Formula & Symmetry & System & Functional & Work function [eV] \\
\hline
CoNiSi & Pnma & (100) surface & DFT-r2SCAN & 4.42 \\
ordered Hf$_{0.8}$Ti$_{0.2}$C (310) & I4/m & - & DFT-r2SCAN & 4.22 \\
Zr$_2$S$_3$ (10$\bar{1}$) & C2/m & - & DFT-r2SCAN & 4.01 \\
La3ZnN & Pm-3m & (310) surface & DFT-r2SCAN & 2.63 \\
V5GaC2 & Immm & (121) surface & DFT-r2SCAN & 4.20 \\
Sc$_3$SbS (010) & C2/c & - & r2SCAN+rVV10 & 3.85 \\
Pt$_2$CuAl (111) & P4/mmm & - & DFT-r2SCAN & 5.09 \\
Sc$_2$N (0001) & P$\bar{3}$m1 & - & r2SCAN+rVV10 & 4.44 \\